Pt2MnGa (No. 225), constrained to the Co2MnGa lattice
functional: DFT (PBEsol)
max. atomic spin moment m_s: 3.095 Bohr magnetons

Pt2CuAl (No. 123), +3% [110] uniaxial strain
functional: DFT (PBE)
volume: 14.3 A^3/atom

VWO5 (No. 31), ferromagnetic configuration
functional: DFT (PBE)
volume: 13.2 A^3/atom

AgCuI2 (P3m1)
functional: DFT (PBEsol)
formation enthalpy: -0.30 eV/atom

BaSnO2S (No. 123), external pressure of 8 GPa
functional: DFT (PBEsol)
lattice parameter along the a axis: 4.156 Å
c-axis lattice parameter: 4.817 Å
density ρ: 6.388 g/cm³
mean nearest-neighbour distance: 2.316 Å
min. Ba–1NN distance: 2.939 Å
longest Ba–X distance (X = first-shell neighbor): 3.181 Å

BaSrRu2O6 (No. 123)
functional: DFT-LDA
remark: doubtful: it includes the strain energy of another functional's geometry
formation enthalpy: -2.24 eV/atom

SiC (silicon carbide) (No. 187)
functional: DFT (PBEsol)
DOS within ~0.2 eV of E_F: 0.282 states/eV per atom
mean Fermi speed: 10.90 10⁵ m/s
ΔE (vs. Pmma phase): 788.6 meV atom⁻¹

MnB2 (P6/mmm), -3.6% biaxial strain in the (11-20) plane
functional: DFT (PBE)
remark: not the ground state
lowest zone-centre optic mode frequency (negative when imaginary): 379.1 cm^-1